- short-circuited metal-ferroelectric-metal stack of orthorhombic Pca2_1 ZrO₂(001) with NiO₂-terminated LaNiO₃(001) on both sides, film 8 cation planes thick, LaNiO₃ (cubic perovskite) strained to fit the film, abrupt monodomain interfaces, cubic-fluorite reference for polarization: RPBE on r²SCAN+rVV10 geometries (remark: the same calculation in r2SCAN+rVV10 missed its lab check; the electrode is strained by up to 5.7%; an electrode reconstructed; sensitive to spin; carriers spilled into the film in r2SCAN+rVV10, so barriers and fields reflect a pinned band edge, not the interface; includes any change in the interface's bonding) electron barrier change ΔΦ_n upon polarization switching (away from the electrode minus toward it) 0.02 eV
- amorphous InZnO_x (In/Zn = 1/2), hydroxyl's O at an O vacancy holding two H (charge +2): HSE06 ΔSCF on r²SCAN geometries (remark: a learned potential made the glass) dispersion (1 s.d.) of oxygen 1s core-level shifts among 7 sites 0.40 eV